First-principles data

With HSE06 hybrid DFT, we obtain for an ultrathin sheet of Fe1 H2 O2 a magnetic moment per atom of 0.8 Bohr magnetons per atom. With PBE+D3(BJ), we obtain for MoSTe (R3m) a crystallographic density Dx of 7.027 g/cm^3, an average distance from each atom to its closest neighbor of 2.516 Å, a cell parameter a of 3.324 Å, a cell length c of 18.94 Å and an avg. NN distance at the Mo site (6 neighbors) of 2.565 Å. With PET-OMat-S (machine-learned potential), we obtain for Cu2NiSn (Pm) (+4.5% shear strain between [001] and [010]) an elastic strain energy of 4.221 meV per atom and a stress in shear of 2.074 GPa. Calculations on hexagonal H1 I1 V1 (P6_3/mmc) with r2SCAN meta-GGA yield an average DOS within approximately ±0.2 eV of the Fermi level of 0.802 states/eV per atom, a near-EF spin polarization of 100 % and a highest spin magnetic moment among all atomic sites of 2.611 μ_B.